Calculated properties

Within r2SCAN+rVV10 and r2SCAN, monoclinic Sn4SeS3 in Pm (remark: signs depend on the cell's orientation) is found to have a d31 coefficient of -6.5 pC/N, a d32 coefficient of 0.7 pC/N, a d33 coefficient of 8.5 pC/N and a d35 coefficient of 2.0 pC/N. Within r2SCAN+rVV10 and r2SCAN, hexagonal Hg3AsSe4Br in P6_3mc (remark: signs depend on the cell's orientation) is found to have a d15 coefficient of 0.3 pC/N, a d31 coefficient of -0.6 pC/N and a d33 coefficient of 6.5 pC/N. Within r²SCAN, hexagonal Y3CuGeSe7 in P6_3 (remark: signs depend on the cell's orientation) is found to have a d14 coefficient of -2.4 pC/N, a d15 coefficient of -9.2 pC/N, a d31 coefficient of -21.9 pC/N and a d33 coefficient of 64.1 pC/N. Within r2SCAN+rVV10 and r2SCAN, GeAsP in C2 (remark: signs depend on the cell's orientation) is found to have a d34 coefficient of -0.2 pC/N and a d36 coefficient of -1.2 pC/N. monoclinic CaSi7N10 in Pc was studied in r²SCAN (remark: signs depend on the cell's orientation), where its d31 coefficient equals 15.0 pC/N, its d32 coefficient equals -9.5 pC/N, its d33 coefficient equals -1.2 pC/N and its d35 coefficient equals 9.8 pC/N. Within r2SCAN+rVV10 and r2SCAN, hexagonal WMoSe3S in P-6m2 (remark: signs depend on the cell's orientation) is found to have a d22 coefficient of 0.5 pC/N. tetragonal Zr2RuPtSb2 in I-42d was studied in r²SCAN (remark: signs depend on the cell's orientation), where its d14 coefficient equals 4.6 pC/N and its d36 coefficient equals 6.6 pC/N. tetragonal Ba2HfTiN4 in P4mm was studied in r²SCAN (remark: signs depend on the cell's orientation), where its d15 coefficient equals 0.4 pC/N, its d31 coefficient equals 4.8 pC/N and its d33 coefficient equals -11.8 pC/N. Within r2SCAN+rVV10 and r2SCAN, monoclinic Cu2HgSiTe3S in Cm (remark: signs depend on the cell's orientation) is found to have a d31 coefficient of 3.5 pC/N, a d32 coefficient of 0.9 pC/N, a d33 coefficient of -1.9 pC/N and a d35 coefficient of -0.2 pC/N. InRh5S8 in F-43m was studied in PBEsol+U (remark: signs depend on the cell's orientation), where its d14 coefficient equals -3.4 pC/N. Within r2SCAN+rVV10 and r2SCAN, orthorhombic zinc(II) chloride (remark: signs depend on the cell's orientation) is found to have a d15 coefficient of -18.8 pC/N, a d24 coefficient of -10.4 pC/N, a d31 coefficient of 1.2 pC/N, a d32 coefficient of -11.8 pC/N and a d33 coefficient of 9.5 pC/N. monoclinic MgZnS2 in Cm was studied in r²SCAN (remark: signs depend on the cell's orientation), where its d11 coefficient equals 3.2 pC/N, its d12 coefficient equals -0.9 pC/N, its d13 coefficient equals -2.3 pC/N, its d15 coefficient equals 2.2 pC/N, its d24 coefficient equals -6.7 pC/N and its d26 coefficient equals -2.1 pC/N. tetragonal GeVO4 in I4_1md was studied in r2SCAN+U and HSE06 (remark: signs depend on the cell's orientation), where its d15 coefficient equals 2.7 pC/N, its d31 coefficient equals 1.8 pC/N and its d33 coefficient equals -4.3 pC/N. trigonal W3MoSe2S6 in P3m1 was studied in r2SCAN+rVV10 and r2SCAN (remark: signs depend on the cell's orientation), where its d15 coefficient equals 0.1 pC/N, its d22 coefficient equals 0.2 pC/N, its d31 coefficient equals 0.0 pC/N and its d33 coefficient equals 0.1 pC/N. Within r2SCAN+U and HSE06, La3FeO6 in Cmc21 (remark: signs depend on the cell's orientation) is found to have a d15 coefficient of 4.5 pC/N, a d24 coefficient of 1.2 pC/N, a d31 coefficient of -0.6 pC/N, a d32 coefficient of -2.0 pC/N and a d33 coefficient of 1.0 pC/N. cubic Co3MnTe4 in P-43m was studied in r2SCAN+U and PBEsol+U (remark: signs depend on the cell's orientation), where its d14 coefficient equals -13.8 pC/N. Within r²SCAN, Y4O(NO3)(OH)9 in P21 (remark: signs depend on the cell's orientation) is found to have a d34 coefficient of -1.5 pC/N and a d36 coefficient of 0.2 pC/N. Within r2SCAN+rVV10 and r2SCAN, InSbSe in Cm (remark: signs depend on the cell's orientation) is found to have a d31 coefficient of 4.8 pC/N, a d32 coefficient of 2.1 pC/N, a d33 coefficient of -23.5 pC/N and a d35 coefficient of -14.7 pC/N. orthorhombic germanium disulphide in Fdd2 was studied in r2SCAN+rVV10 and r2SCAN (remark: signs depend on the cell's orientation), where its d15 coefficient equals -1.3 pC/N, its d24 coefficient equals -8.7 pC/N, its d31 coefficient equals -2.1 pC/N, its d32 coefficient equals 1.1 pC/N and its d33 coefficient equals -1.3 pC/N. Within r2SCAN and HSE06, orthorhombic K2Cu(CO3)2 in Fdd2 (remark: signs depend on the cell's orientation) is found to have a d15 coefficient of -15.6 pC/N, a d24 coefficient of -12.9 pC/N, a d31 coefficient of -2.2 pC/N, a d32 coefficient of 6.1 pC/N and a d33 coefficient of -7.6 pC/N. hexagonal YTa7O19 (yttrium heptatantalate) in P-6c2 was studied in r²SCAN (remark: signs depend on the cell's orientation), where its d22 coefficient equals 1.7 pC/N. tetragonal NiCoMnF6 in P4_2nm was studied in r2SCAN+U and HSE06 (remark: signs depend on the cell's orientation), where its d15 coefficient equals -0.4 pC/N, its d31 coefficient equals -0.1 pC/N and its d33 coefficient equals 0.1 pC/N. cubic K4Al3Si3O12Cl in P-43n was studied in r²SCAN (remark: signs depend on the cell's orientation), where its d14 coefficient equals -0.2 pC/N. Within r2SCAN+rVV10 and r2SCAN, tetragonal ZnInAlSe4 in I-4 (remark: signs depend on the cell's orientation) is found to have a d14 coefficient of -5.1 pC/N, a d15 coefficient of 2.1 pC/N, a d31 coefficient of 1.6 pC/N and a d36 coefficient of -7.7 pC/N. Ca3Lu4O9 in R3 was studied in r²SCAN (remark: signs depend on the cell's orientation), where its d11 coefficient equals -1.6 pC/N, its d14 coefficient equals 1.0 pC/N, its d15 coefficient equals 9.7 pC/N, its d22 coefficient equals 0.6 pC/N, its d31 coefficient equals 1.1 pC/N and its d33 coefficient equals -1.7 pC/N. Within r²SCAN, tetragonal La2MgO2Se2 in P-4m2 (remark: signs depend on the cell's orientation) is found to have a d15 coefficient of 9.5 pC/N and a d31 coefficient of 1.2 pC/N. Within r2SCAN+U and HSE06, monoclinic MnScF7 in P2_1 (remark: signs depend on the cell's orientation) is found to have a d34 coefficient of -0.9 pC/N and a d36 coefficient of -1.8 pC/N. tetragonal AgMg2AlS4 in I-42m was studied in r²SCAN (remark: signs depend on the cell's orientation), where its d14 coefficient equals -9.8 pC/N and its d36 coefficient equals -7.3 pC/N. monoclinic HgCd2S3 in Cc was studied in r2SCAN+rVV10 and r2SCAN (remark: signs depend on the cell's orientation), where its d11 coefficient equals 7.8 pC/N, its d12 coefficient equals -8.2 pC/N, its d13 coefficient equals 0.4 pC/N, its d15 coefficient equals 10.9 pC/N, its d24 coefficient equals 11.9 pC/N and its d26 coefficient equals -15.0 pC/N. chalcopyrite magnesium silicon arsenide was studied in r²SCAN (remark: signs depend on the cell's orientation), where its d14 coefficient equals 2.0 pC/N and its d36 coefficient equals 4.8 pC/N. Within r2SCAN+U, LaCoTeO6 in P312 (remark: signs depend on the cell's orientation) is found to have a d14 coefficient of -8.0 pC/N and a d22 coefficient of -4.3 pC/N. Within r2SCAN+rVV10 and r2SCAN, trigonal Mg5TeSe4 in P3m1 (remark: signs depend on the cell's orientation) is found to have a d15 coefficient of 10.6 pC/N, a d22 coefficient of -1.0 pC/N, a d31 coefficient of 5.1 pC/N and a d33 coefficient of -11.3 pC/N.